At the mBEEF level, a two-dimensional crystal of Hf3S2SeTe3 (R3) (1-layer slab) shows an electron affinity of 4.87 eV.
According to r2SCAN+D3(BJ)-ATM, the (11-20) surface plane of KAsF6 (R-3m) (slab thickness = 11.2 Å) has an electron affinity of 3.49 eV.
According to LDA, the (100) surface plane of Al2BAs3 (I-4m2) (slab thickness = 3.8 Å) has an electron affinity of 4.12 eV.
At the PBEsol level, the (010) surface of In2Al2PSb3 (Cm) (6.6 Å film) shows an electron affinity of 4.77 eV.
According to r²SCAN, a sheet of In7GaSe8 (remark: doubtful) has an electron affinity of 4.29 eV.
According to HSE06, a (100) thin film of ordered Sc0.2In0.8N (thickness ≈ 7 Å, indexed as {310} in the underlying cubic cell) has an electron affinity of 4.07 eV.
According to HSE12s+SOC, a two-dimensional crystal of FeC6Sn2N6 (P-3) (1-layer slab) has an electron affinity of 1.44 eV.
At the revTPSS level, the (010) surface of Sc2Te3 (P21/m) (10.1 Å film) shows an electron affinity of 4.46 eV.
According to r2SCAN+SOC, a two-dimensional crystal of SnO (Pca21) (1-layer slab) has an electron affinity of 2.61 eV. Experimentally, SnO (P4/nmm) has an electron affinity of 3.8 eV (printed film about 4 nm thick, UPS).
At the LAK level, the (100) surface plane of Al2InP2Sb (I-4m2) (slab thickness = 6.2 Å) shows an electron affinity of 4.72 eV.
According to PBEsol, the (11-20) surface plane of CdBaOPo (P63mc) (slab thickness = 4.5 Å) has an electron affinity of 2.50 eV.
At the mBEEF level, the (010) surface plane of WSrO4 (Cmc21) (slab thickness = 14.5 Å) shows an electron affinity of 4.40 eV.
According to PBEsol, the (100) surface plane of LuHOSe (P21/m) (slab thickness = 5.1 Å) has an electron affinity of 2.81 eV.
According to LDA, the (001) surface plane of Pb2SO4F2 (C2/c) (slab thickness = 12.3 Å) has an electron affinity of 2.18 eV.
At the HSE06 level, the (11-20) surface plane of CuGeAsS (R3m) (slab thickness = 3.8 Å) shows an electron affinity of 3.97 eV.
At the r²SCAN level, the (100) surface of Cs2CaClI3 (Immm) (10.7 Å film) shows an electron affinity of 1.21 eV.
At the HSE06 level, the (010) surface plane of TaAgRb2S4 (Fddd) (slab thickness = 16.9 Å) shows an electron affinity of 2.65 eV.
According to HISS, the (010) surface plane of AlBi2ScO6 (P21/c) (slab thickness = 8.4 Å) has an electron affinity of 2.82 eV.
At the r2SCAN+D3(BJ) level, a two-dimensional crystal of InSiTe3 (P-31m) (1-layer slab) shows an electron affinity of 4.35 eV.
At the GAM level, the (11-20) surface of Cd3Zn2S2Te3 (R3m) (8.5 Å film) shows an electron affinity of 3.77 eV.
According to HISS, a sheet of Sb6SeTe8 (C2/m) (2 layers) has an electron affinity of 4.24 eV.
According to HSEsol, the (100) surface of Cs2N3Br (P4/mbm) (9.4 Å film) has an electron affinity of 0.93 eV.
At the r2SCAN+D3(BJ)-ATM level, the (010) surface plane of Sc2Se3 (P21/m) (slab thickness = 5.7 Å) shows an electron affinity of 4.18 eV.
At the WC level, the (010) surface plane of Pb4MgSe5 (C2/m) (slab thickness = 8.4 Å) shows an electron affinity of 3.44 eV.